First-principles data

Nb8Ag [I4/mmm]
functional: HSE
DOS near EF (about ±0.2 eV): 0.765 states/eV per atom